α-cristobalite SiO₂(101) with single silanols (one OH per surface Si) at 4.9 per nm², reaction O-BEt2* + O3 → O-BEt(OOOEt)* (oxidant's insertion; following O-H* + BEt3 → O-BEt2* + C2H6; the grafted B is bonded to one O of the surface), 1.63 nm² cell
functional: r2SCAN+rVV10
interatomic distance of the newly created B-O bond in the reaction product: 1.38 Å
interatomic distance of the newly created C-O bond in the reaction product: 1.44 Å